According to r2SCAN, the (011) surface of MnP-type FeP (Pnma) (ending in P over Fe) has an outward relaxation of surface P atoms relative to the slab center of 0.03 Å.